DFT results

crystal; case; method; remark; m_loc(Ag), q = 0, PAW-sphere projection [μB]; m_loc(Ag), q = -2, PAW-sphere projection [μB]
hafnon (hafnium silicate); silver dopant on a hafnium site; r²SCAN; "the spin is unsure; this charge state isn't settled"; 0.24; 0.59